{"compound": "cubic BN", "system": "copper substituting for boron, charge +1, spin 3/2, about Td symmetry, nucleus: B with 4 N at 1.55 to 1.57 Å, 4.44 Å from the atom with the most spin, mean of 12 alike", "method": "r2SCAN on HSE06 geometries", "remark": "in a test radical the isotropic part was over 25% off the all-electron value", "isotropic component of the boron-11 hyperfine interaction [MHz]": -0.97, "¹¹B anisotropic hyperfine constant b (A∥ = a + 2b) [MHz]": 0.27}